Q: What does DFT (LDA) give for the (1 0 1) facet of U$_{2}$BiN$_{2}$ (space group I4/mmm, tetragonal) (film thickness 7.4 Å)?
A: The net magnetic moment μ is 0.61 Bohr magnetons per atom.

Task: estimate the DFT-PBEsol result for the (0 0 1) facet of Ti$_{4}$SnTe$_{8}$ (space group F$\bar{4}$3m, cubic) (film thickness 16.9 Å).
Answer: net magnetic moment μ 0.15 Bohr magnetons per atom

Q: What does DFT-HSE06 give for a film with its surfaces parallel to the (001) planes of silver iron oxide (AgFeO$_{2}$) (~10 Å thick, indexed on the ordered crystal's axes, outermost Ag replaced by Cu)?
A: The net magnetic moment μ is 1.00 Bohr magnetons per atom.

Q: What does DFT-r2SCAN give for the (1 1 0) facet of MnCo$_{4}$Al$_{5}$ (space group P4/mmm, tetragonal) (film thickness 6.0 Å)?
A: The net magnetic moment μ is 0.61 Bohr magnetons per atom.

Task: estimate the SCAN+rVV10 result for the (110) surface of CrMoAs2 (space group Pmc21) (14.5 Å film) (remark: doubtful).
Answer: net magnetic moment μ 0.49 Bohr magnetons per atom

Task: estimate the DFT-PBEsol result for the (010) surface of FePt3Ga (space group C2/c) (7.2 Å film).
Answer: net magnetic moment μ 0.79 Bohr magnetons per atom

Task: estimate the LDA+SOC result for the (0001) facet of CrCo$_{3}$ (space group P6$_{3}$/mmc, hexagonal) (film thickness 3.9 Å) (remark: doubtful).
Answer: net magnetic moment μ 0.46 Bohr magnetons per atom

Q: What does DFT (LDA) give for the (0 0 1) facet of NiPt (space group I4$_{1}$/amd, tetragonal) (film thickness 3.8 Å)?
A: The net magnetic moment μ is 0.58 Bohr magnetons per atom.

Q: What does DFT-HSE06 give for the (11$\bar{2}$0) facet of TlMnSbI$_{6}$ (space group P312, trigonal) (film thickness 15.0 Å)?
A: The net magnetic moment μ is 0.56 Bohr magnetons per atom.

Task: estimate the DFT-PBEsol result for the (1 1 0) facet of CsCl-type ErZn (film thickness 7.4 Å).
Answer: net magnetic moment μ 1.20 Bohr magnetons per atom

Task: estimate the MS0 result for a nanosheet of CdI2-type vanadium dibromide (2 ML) (remark: not the ground state).
Answer: net magnetic moment μ 1.00 Bohr magnetons per atom

Task: estimate the DFT-r2SCAN result for Ni$_{10}$Au$_{2}$In$_{3}$Co (space group Pmmm, orthorhombic).
Answer: net magnetic moment μ 0.36 Bohr magnetons per atom

Task: estimate the HSEsol result for the (0 1 0) facet of Ag$_{2}$Cu$_{2}$TeO$_{6}$ (space group C2/m, monoclinic) (film thickness 13.2 Å) (remark: not the ground state).
Answer: net magnetic moment μ 0.18 Bohr magnetons per atom

Q: What does DFT-r2SCAN give for FeCo$_{3}$Ni$_{3}$ (space group R3m, rhombohedral)?
A: The net magnetic moment μ is 1.50 Bohr magnetons per atom.

Q: What does HISS give for the (1 0 0) facet of BaMnAs$_{2}$O$_{8}$ (space group C2/m, monoclinic) (film thickness 4.0 Å) (remark: not the ground state)?
A: The net magnetic moment μ is 0.08 Bohr magnetons per atom.

Q: What does DFT-r2SCAN give for the (0001) facet of ScFe$_{6}$Ge$_{4}$ (space group R$\bar{3}$m, rhombohedral) (film thickness 19.6 Å) (remark: not the ground state)?
A: The net magnetic moment μ is 1.44 Bohr magnetons per atom.